DFT results

We ran HSE06 on the (Sc<sub>Al</sub> + Li<sub>Al</sub>) complex in aluminium nitride (net charge 0, S = 1 spin state, roughly Cs-symmetric) and found that its spin population summed over all Al atoms is 0.00 electrons, its spin population summed over all Li atoms is 0.07 electrons, its spin population summed over all N atoms is 1.92 electrons and its spin population summed over all Sc atoms is 0.01 electrons.